r2SCAN+D4 predicts that Ba2 Br3 H3 O3 Sr1 (space group R3, #146) has a hole eff. mass (directional harmonic avg.) of 1.384 mₑ, a maximum zone-centre phonon frequency ω_max of the modelled cell of 3736 cm-1 and an energy of mixing ΔE_mix (reference states: SrHOBr and BaHOBr, both in space group P3m1) of -2.521 meV atom⁻¹.
DFT (LDA) gives ordered In0.25Al0.75P0.75Sb0.25 (space group P3m1, #156) an E_form of -0.33 eV atom⁻¹.
hybrid DFT (HSE06) predicts that Cs1 K1 Na1 P1 (space group P-3m1, #164) has a softest optical mode frequency at q = 0 (negative if unstable) of 30.28 cm-1.
DFT (r2SCAN) gives Co2 Nb1 Si2 (space group I4/mmm, #139) an a of 3.599 angstrom, a c-axis lattice parameter of 9.703 angstrom, a calculated density of 7.053 g/cm³, an average distance from each atom to its closest neighbor of 2.320 angstrom, a minimum first-shell coordination distance d_min of Si of 2.201 angstrom and a maximum distance from Si to its first-shell neighbors of 2.316 angstrom.